Calculated properties

formula; system; functional; remark; length of the newly formed C-Al bond in the product [Å]
amorphous AlF3; ligand transfer F* + Zn(C2H5)2 → C2H5* + ZnF(C2H5), which hands C2H5 to a top Al atom (originally bonded to 5 F), 1.39 nm² cell; r2SCAN+rVV10; one site of one small amorphous model; 1.93